Calculated properties

Fe2P2U [#129], (001) plane strained biaxially by +1.5%, remaining dimensions unchanged | MACE-MPA-0 (machine-learned potential) (remark: without LO-TO splitting) | highest zone-center phonon frequency: 341 cm⁻¹